DFT results

## ZnGa3AsTe4 in P1, No. 1
DFT-r2SCAN results
volumetric mass density: 5.50 g/cm3
energy relative to the most stable decomposition products: 12 meV/atom
crystal binding energy relative to isolated atoms: 2.89 eV per atom